Simulation summary

Formula; Space group; Method; Formation energy [eV per atom]; measured
LiMgInO3; Imm2; HSE06; -2.10; -
Li3CuO2; Ibam; r2SCAN; -1.62; -
ZnSeS; P2_13; HSEsol; -0.49; -
CsLi2Ba2CaF9; P63/mmc; r2SCAN; -3.69; -
LaTeI; Pmmn; r2SCAN+D4; -1.79; -
delta-Ni3Sb; -; r2SCAN; -0.10; formation enthalpy -75.3 kJ/mol (δ)
V2O3; Ia-3; r2SCAN; -2.65; V2O3 (R-3c): formation enthalpy -296 kcal/mol (298 K)
MnPoF6; Fm-3m; PBE+U; -2.74; -
Mg2GeO4; Fd-3m; PBE; -2.31; -
Cr2VF6; P21/c; r2SCAN; -2.79; -
Os2Al3; I4/mmm; PBE; -0.47; -
Fe3Si4As3; R-3m; r2SCAN; 0.03; -
Cs2AuH2; P-3m1; rev-vdW-DF2; -0.19; -
B2 NdTl; -; r2SCAN; -0.51; -
ZnMoO4; P3_121; r2SCAN+D4; -1.96; ZnMoO4 (P-1): formation enthalpy -1139.7 kJ/mol
Mg3TeO6; R3; r2SCAN+rVV10; -2.39; -
MnVF4; Cmmm; r2SCAN; -2.96; -
Cs2NiSnCl6; R-3m; r2SCAN+rVV10; -1.67; -
ScNi; Pnma; PBE; -0.50; ScNi (phase not stated): formation enthalpy -89.3 kJ/mol (298 K, high temperature calorimetry)
CsLiHg2S3; Pmm2; r2SCAN+rVV10; -0.76; -
Si3CON2; Pmc2_1; r2SCAN; -1.26; -
HgBO2; Cmce; r2SCAN+rVV10; -1.73; -
KCuFeSe2; I-4m2; r2SCAN; -0.69; -
MoCrB4; P6/mmm; r2SCAN; -0.35; -